Computed values

Within transition-state theory on r²SCAN+rVV10, the reaction [CHO2]* + HfCl4 → Cl* + [CHO2]HfCl3* at a full inhibitor layer of HCOOH (bound by HCOOH → CHO2* + ½ H2; 7.6 per nm²) on Ru (0001), bare (1.57 nm² cell, gas at 10 Pa) (remark: not checked against measurements; from a constrained structure, not a true saddle; the product can fall back, so it assumes a further step that takes 1 s; the top may be a constrained point on the way into the layer; with estimated vibrations) is found to have a log10(net TOF / s⁻¹) at 150 °C, without competing reactions of 0.3, a log10(net TOF / s⁻¹) at 250 °C, without competing reactions of -2.2 and a log10(net TOF / s⁻¹) at 350 °C, without competing reactions of -3.9.